{"formula": "AlPdLu", "sg": "P6̄2m", "xc": "r2SCAN", "density ρ [g/cc]": 9.00, "E_hull (compound itself excluded from the hull) [meV per atom]": 17, "cohesive energy Ec [eV atom⁻¹]": 4.90, "electronic DOS g(EF) [per eV per atom]": 0.57}
{"formula": "Al₂Zn₅S₈", "sg": "I4̄m2", "xc": "r2SCAN", "density ρ [g/cc]": 3.52, "E_hull (compound itself excluded from the hull) [meV per atom]": 28, "cohesive energy Ec [eV atom⁻¹]": 3.60}
{"formula": "AlHf₄P", "sg": "I422", "xc": "r2SCAN", "density ρ [g/cc]": 11.39, "E_hull (compound itself excluded from the hull) [meV per atom]": -16, "cohesive energy Ec [eV atom⁻¹]": 6.16, "electronic DOS g(EF) [per eV per atom]": 0.34}
{"formula": "Er₃Tb₂Si₄", "sg": "P2₁/c", "xc": "r2SCAN", "density ρ [g/cc]": 7.58, "E_hull (compound itself excluded from the hull) [meV per atom]": 3, "electronic DOS g(EF) [per eV per atom]": 0.63}
{"formula": "Sc₄As₂O", "sg": "I4/mmm", "xc": "r2SCAN+rVV10", "density ρ [g/cc]": 4.68, "E_hull (compound itself excluded from the hull) [meV per atom]": 131, "cohesive energy Ec [eV atom⁻¹]": 5.46, "electronic DOS g(EF) [per eV per atom]": 0.55}
{"formula": "B2 TiZn", "sg": "Pm-3m", "xc": "r2SCAN", "density ρ [g/cc]": 6.18, "E_hull (compound itself excluded from the hull) [meV per atom]": 33, "cohesive energy Ec [eV atom⁻¹]": 3.31, "electronic DOS g(EF) [per eV per atom]": 0.23}
{"formula": "MgY₃N₂", "sg": "P6₃/mmc", "xc": "r2SCAN", "density ρ [g/cc]": 4.50, "cohesive energy Ec [eV atom⁻¹]": 5.22, "electronic DOS g(EF) [per eV per atom]": 0.383}
{"formula": "TaScN₂", "sg": "P6₃/mmc", "xc": "r2SCAN", "density ρ [g/cc]": 9.83, "E_hull (compound itself excluded from the hull) [meV per atom]": -77, "cohesive energy Ec [eV atom⁻¹]": 7.26}
{"formula": "Bi24ZrSb7S48", "sg": "P1", "xc": "r2SCAN+rVV10", "density ρ [g/cc]": 6.07, "E_hull (compound itself excluded from the hull) [meV per atom]": 46, "cohesive energy Ec [eV atom⁻¹]": 3.36, "electronic DOS g(EF) [per eV per atom]": 0.09}
{"formula": "ErNaF₄", "sg": "I4₁/amd", "xc": "r2SCAN", "density ρ [g/cc]": 5.83, "E_hull (compound itself excluded from the hull) [meV per atom]": 19}
{"formula": "AlCuMgLi", "sg": "F4̄3m", "xc": "r2SCAN", "density ρ [g/cc]": 3.46, "E_hull (compound itself excluded from the hull) [meV per atom]": 5, "cohesive energy Ec [eV atom⁻¹]": 2.90, "electronic DOS g(EF) [per eV per atom]": 0.23}
{"formula": "Cs2Ti5O11", "sg": "C2/m", "xc": "r2SCAN", "density ρ [g/cc]": 4.00, "E_hull (compound itself excluded from the hull) [meV per atom]": 0, "cohesive energy Ec [eV atom⁻¹]": 6.25}